Computed values

## NbRuNiAl intermetallic (I-4m2), (1 0 0) face, slab thickness = 4.0 Å
PBEsol results
electron work function: 4.08 eV

## yttrium zirconium phosphide (YZrP2) (R-3m), (10-10) face, slab thickness = 5.5 Å
rMS-RPBEl results
electron work function: 3.57 eV

## KAu3Sn3 (Pmmn), (100) surface, 11.6 Å film
HSE12s results
electron work function: 3.90 eV

## Mg6MnGa2 intermetallic (P-62m), (10-10) face, slab thickness = 20.8 Å
HSE06 results
remark: not the ground state
electron work function: 3.82 eV

## AuAg4 intermetallic (I4/mmm), (1 0 1) face, slab thickness = 8.5 Å
MS-B86bl results
electron work function: 4.10 eV

## CaPt2Ga2 intermetallic, (100) film, thickness t ≈ 8 Å (ordered-cell indices), Sr substitution at the outermost Ca sites
PBEsol results
electron work function: 3.67 eV

## Zr3Mn3Ge2Si (P-62m), (10-10) surface, 17.0 Å film
HSEsol results
remark: doubtful
electron work function: 3.57 eV

## Hf8Sn (I4/mmm), (100) surface, 18.9 Å film
PBEsol results
electron work function: 3.60 eV

## Cu5Zn2Al intermetallic (I4/mmm), (1 0 0) face, slab thickness = 3.7 Å
LDA results
remark: doubtful
electron work function: 4.31 eV

## WMoC (P-3m1), (10-10) surface, 7.9 Å film
HSE06 results
electron work function: 3.80 eV

## TiAu2Zn2 (Cmcm), (010) surface, 8.6 Å film
r2SCAN+SOC results
electron work function: 4.37 eV

## Mg3PtGa3Ge2 (P-62m), (10-10) surface, 17.5 Å film
HSE06 results
electron work function: 3.88 eV

## ordered Sr1.5Ca0.5Zn, (110) film, thickness ≈ 8 Å, Cd substituted for the outermost Ca
r²SCAN results
electron work function: 2.62 eV

## Fe2Ir3Zn intermetallic (P4/mmm), (1 1 0) face, slab thickness = 7.6 Å
LDA results
electron work function: 4.81 eV

## potassium palladium sulfide (K2PdS2), (100) film, thickness ≈ 9 Å, Rb substituted for the outermost K
HSE06 results
remark: doubtful: this k-mesh is coarse for a metal
electron work function: 2.26 eV

## strontium cobalt antimonide (SrCo2Sb2) (I4/mmm), (1 0 1) face, slab thickness = 4.0 Å
r2SCAN+rVV10 results
electron work function: 4.52 eV

## Mg5TiIr6 intermetallic, (001) film, thickness ≈ 13 Å, indexed as {110} in the underlying cubic cell
HSE12s results
electron work function: 4.00 eV

## Ta4IrCo intermetallic (P4/mcc), (1 0 1) face, slab thickness = 5.9 Å
LDA results
electron work function: 4.06 eV

## tin telluride (Sn3Te) (P4/mmm), (1 1 0) face, slab thickness = 6.1 Å
r2SCAN+SOC results
electron work function: 4.52 eV

## palladium bismuth selenide (Pd5BiSe2), sheet
r2SCAN+SOC results
electron work function: 4.91 eV

## Co3Pt2Ni4 intermetallic, (100) film, thickness t ≈ 11 Å (ordered-cell indices), Fe substitution at the outermost Ni sites
HSE06 results
remark: doubtful
electron work function: 4.17 eV

## Sr4Mg3Zn2 intermetallic (C2/m), (1 1 0) face, slab thickness = 17.0 Å
r2SCAN+rVV10 results
electron work function: 2.65 eV

## YZr2Ga intermetallic (Cmcm), (0 0 1) face, slab thickness = 8.3 Å
rMS-RPBEl results
electron work function: 3.16 eV

## platinum zinc silicide (Pt7ZnSi2) (I4/mmm), (1 0 0) face, slab thickness = 5.9 Å
HSE06 results
electron work function: 5.16 eV